Simulation summary

Crystal	Symmetry	Theory	Formation energy from the elements [eV per atom]
RbCaPuCl6	P-31c, no. 163	r²SCAN+U	-2.5
Sr2GaAsTe5	Cmc21, no. 36	r²SCAN+rVV10	-1.0
Sc3NiSi3	Pnma, no. 62	r²SCAN	-0.9
Rb2Cu3CrF12	C2/m, no. 12	r²SCAN+U	-2.4
Nb3Mn8Ru	P3m1, no. 156	r²SCAN	0.0
MnPt2Sn4	R-3m, no. 166	r²SCAN	-0.4
Ba3Fe2AlO9	P-3m1	r²SCAN+U	-2.4
AcRhPuO6	P312, no. 149	r²SCAN+U	-2.5
Li2EuScF8	I-4, no. 82	r²SCAN	-3.8
Rb2DyErSe4	P2/m, no. 10	r²SCAN+rVV10	-2.0
Ti2Ni2RhIrAl2	P-4m2	r²SCAN	-0.8
LaPdAl	P-62m, no. 189	r²SCAN	-0.8
Sr2Zn3InAl4	P-4m2	r²SCAN	-0.3
Mg6PdAg3	P21/m, no. 11	r²SCAN	-0.3
La2RhPd3As4	P-4m2, no. 115	r²SCAN	-1.0
C12H12N2Te2	P-1, no. 2	r²SCAN+rVV10	0.0